crystal; system; method; remark; result
one Cl atom on free-standing graphene with a divacancy whose 4 rim atoms are replaced by N and O in turn; -; RPBE-D3(0) on r²SCAN+rVV10 geometries; barely checked against measurements; "binding energy (at its deepest site, against the free atom, positive if bound) 1.32 eV; energy relative to ½ Cl2 (at its deepest site) -0.02 eV; energy relative to an adatom on the pristine sheet (at its deepest site) -0.33 eV"
a shorted capacitor of polar (Pca21) Hf0.5Zr0.5O2 (001) between W(110) electrodes; 8 cation planes thick, ordered alloy, bcc W strained to fit the film, abrupt single-domain model, polarization counted from cubic fluorite, with Mo in place of all the outermost cations and 1 O added for each outermost cation at its top interface, polarized toward the top interface, planes counted from the interface that the polarization points away from; r²SCAN+rVV10; not checked against measurements; "density of states at the Fermi level in cation plane 7 0.031 per eV per cation; density of states at the Fermi level in cation plane 8 1.1 per eV per cation"